Task: estimate the r²SCAN+D4 result for a two-dimensional (2D) nanosheet of Mg2Ga2S5 (parallel-stacked bilayer, S on top of S).
Answer: adhesion energy between the two layers 0.146 J m-2

Q: What does r²SCAN+rVV10 give for a sheet of SnGeTe2 (two layers, turned 180°, Sn over a deeper Te)?
A: The adhesion energy between the two layers is 0.330 J m-2.

Q: What does r²SCAN+rVV10+SOC give for a two-dimensional (2D) nanosheet of PbAt2 (bilayer, 0° twist, At atop Pb)?
A: The adhesion energy between the two layers is 0.215 J m-2.

Q: What does PET-OMAD-S+D3(BJ) (machine-learned potential) give for a sheet of In2SeS (two layers, parallel, S over Se)?
A: The adhesion energy between the two layers is 0.300 J m-2.